| crystal | symmetry | case | method | work function [eV] |
|---|---|---|---|---|
| V2W3 | C2/m, no. 12 | (110) surface plane, thickness t = 4.1 Å | optB88-vdW | 4.12 |
| Heusler MnNi2Sn | - | (110) surface plane, thickness t = 4.3 Å | PBE | 4.31 |
| NbRh | P4/mmm, no. 123 | (110) surface plane, thickness t = 10.0 Å | r2SCAN | 4.35 |
| IrO5W | Amm2, no. 38 | (010) surface plane, thickness t = 5.9 Å | PBEsol | 5.35 |
| CMoNTa | P3m1, no. 156 | (11-20) surface plane, thickness t = 4.4 Å | PBE | 4.05 |
| CNTiZr | P4/mmm, no. 123 | (110) surface plane, thickness t = 6.7 Å | r2SCAN | 2.94 |
| L10 CoNi | P4/mmm | (110) surface, 6.9 Å film | PBEsol | 4.85 |
| Co2NiSi6 | I4/mmm | (101) surface, 7.4 Å film | PBEsol | 4.86 |